When a surface Zn atom (bonded to 3 O, and to N of the adsorbate; 1.5 Å below the adsorbate-free surface's top heavy atom) beside intact adsorbed SiH3(NMe2) on bare a-InGaZnO4 (adsorbate coverage of 0.86 per nm²) is calculated with r²SCAN on r²SCAN+rVV10 geometries (remark: one small patch, and a learned potential made the glass; at best metastable, as a reacted form is lower), the ground-state partial charge on Zn from Bader analysis is 1.25 e and the Bader charge of Zn with the core hole (hole charge included) is 1.83 e.

When Ru_{Zn} in OZn (charge +2, atom: Zn with 3 O at 1.90 to 1.91 Å, 5.3 Å from the defect) is calculated with DFT (r2SCAN), the ground-state q_Bader(Zn) is 1.23 e and the Bader charge difference Δq of Zn (defective minus pristine crystal) is -0.04 e.

We ran r²SCAN+rVV10 on one Zn atom on a free-standing 1H-MoS2 monolayer with a top-bottom S vacancy pair at the closest possible separation (at the site where it adsorbs) and found that its QTAIM charge of Zn is 0.36 e, its Hirshfeld magnetic moment of Zn is 0.16 μ_B, its M_tot is 2 μ_B and its r_min(Zn–Mo) is 2.60 Å.

We ran rev-vdW-DF2 on single Zn atom on freestanding 1H-TaS2 monolayer with one S vacancy in the top S layer (adsorption site on approach from below) and found that its QTAIM charge of Zn is 0.28 e, its Hirshfeld magnetic moment of Zn is 0.00 μ_B, its M_tot is 0 μ_B and its r_min(Zn–S) is 2.83 Å.